Calculations on the insertion RhH(CO)₄(g) + GeH₂(g) → Rh(GeH₃)(CO)₄(g) with transition-state theory with Eckart tunneling on r2SCAN-D4//ωB97X-D3(BJ) (remark: the same calculation in ωB97M-V missed its lab check on rates; a lower saddle may exist; overstated, as the saddle lies below the reactants; may be far slower at low pressure) yield a log10 of the bimolecular rate constant in cm³/(molecule·s) at 100 °C (high-pressure limit) of -9.5, a log10 of the bimolecular rate constant in cm³/(molecule·s) at 200 °C (high-pressure limit) of -9.5, a log10 of the bimolecular rate constant in cm³/(molecule·s) at 300 °C (high-pressure limit) of -9.4 and a log10 of the bimolecular rate constant in cm³/(molecule·s) at 400 °C (high-pressure limit) of -9.4.
With transition-state theory with Eckart tunneling on r2SCAN-D4//ωB97X-D3(BJ), we obtain for the vapor-phase oxidative addition (OA) step Ru(CH₂CHCHCH₂)(CO)₂ + CH₃CH₂I → Ru(CH₂CHCHCH₂)(C₂H₅)I(CO)₂ (remark: the same calculation in ωB97M-V missed its lab check on rates; may be far slower at low pressure; backside and radical paths weren't searched) a log10 of the bimolecular rate constant in cm³/(molecule·s) at 100 °C (high-pressure limit) of -22.6, a log10 of the bimolecular rate constant in cm³/(molecule·s) at 200 °C (high-pressure limit) of -21.2, a log10 of the bimolecular rate constant in cm³/(molecule·s) at 300 °C (high-pressure limit) of -20.2 and a log10 of the bimolecular rate constant in cm³/(molecule·s) at 400 °C (high-pressure limit) of -19.5.